r2SCAN gives intermetallic Rh2NiIn3 (space group P-3m1) a calculated energy gap of 0.00 eV.

HSE06+D3(BJ) gives BiTeSe4 (space group P-1) a calculated energy gap of 0.00 eV.

HSE06 gives Ba4GeBr4 (space group P-1) a calculated energy gap of 0.93 eV.

HISS gives TeAsCl (space group P3m1) a calculated energy gap of 1.93 eV.